Ta2V2GeSi7 [Imm2]
functional: DFT-r2SCAN
density ρ: 7.317 g/cm3
average nearest-neighbour interatomic distance: 2.624 Å
a-axis lattice constant: 4.555 Å
unit-cell edge length b: 4.558 Å
cell length c: 16.03 Å
mean bond length between the V site and its 10 nearest neighbours: 2.643 Å